DFT results

Compound, Symmetry, Functional, Result
Rh₂Ru, C2/m, r2SCAN, nearest neighbours (Rh–Rh) 2.61 Å; nearest neighbours (Ru–Ru) 2.62 Å
Cr₂LaRbO₈, P4/nnc, r2SCAN, nearest neighbours (Cr–O) 1.64 Å; nearest neighbours (La–O) 2.50 Å; nearest neighbours (Rb–O) 3.12 Å
NASICON-type KZr₂As₃O₁₂, -, r2SCAN, nearest neighbours (As–O) 1.68 Å; nearest neighbours (Zr–O) 2.06 Å; nearest neighbours (K–O) 2.82 Å
Y4Rh, I41/amd, r2SCAN, nearest neighbours (Y–Rh) 2.65 Å
Al₂Ga₂Ag₃, C2/m, r2SCAN, nearest neighbours (Ga–Ga) 2.57 Å; nearest neighbours (Ag–Al) 2.66 Å; nearest neighbours (Ag–Ga) 2.67 Å
Pd₄Ti₂ZrSb₄, I4̄2m, r2SCAN, nearest neighbours (Pd–Sb) 2.63 Å; nearest neighbours (Ti–Pd) 2.64 Å; nearest neighbours (Zr–Pd) 2.68 Å
Sc2MgGa, P4/mmm, r2SCAN, nearest neighbours (Sc–Ga) 3.01 Å; nearest neighbours (Sc–Mg) 3.01 Å
Ga₂Pd₄MgSc, R3̄m, r2SCAN, nearest neighbours (Mg–Pd) 2.68 Å; nearest neighbours (Pd–Ga) 2.68 Å; nearest neighbours (Sc–Pd) 2.71 Å
SrTlSBr, R3m, r2SCAN+rVV10, nearest neighbours (Sr–S) 2.93 Å; nearest neighbours (Tl–S) 3.06 Å; nearest neighbours (Sr–Br) 3.10 Å
ZnIr₃B₂, Pmma, r2SCAN, nearest neighbours (Ir–B) 2.09 Å; nearest neighbours (Zn–B) 2.58 Å
BiIrSr₂N, P4/mmm, r2SCAN+rVV10, nearest neighbours (Ir–N) 1.86 Å; nearest neighbours (Sr–N) 2.87 Å; nearest neighbours (Sr–Bi) 3.42 Å
Sn₁₃O₁₀F₆, C2/c, r2SCAN, nearest neighbours (Sn–F) 2.03 Å; nearest neighbours (Sn–O) 2.10 Å
Li2MgZnCl6, R3, r2SCAN, nearest neighbours (Zn–Cl) 2.42 Å; nearest neighbours (Li–Cl) 2.47 Å; nearest neighbours (Mg–Cl) 2.47 Å
NpNa₂Br₆, P4₂/mnm, r2SCAN+rVV10, nearest neighbours (Np–Br) 2.77 Å; nearest neighbours (Na–Br) 2.91 Å
AlIrTi, P6₃/mmc, r2SCAN, nearest neighbours (Ir–Al) 2.53 Å; nearest neighbours (Ti–Ti) 2.68 Å
RhW₃B₃, Cmcm, r2SCAN, nearest neighbours (B–B) 1.84 Å; nearest neighbours (Rh–B) 2.17 Å; nearest neighbours (W–B) 2.29 Å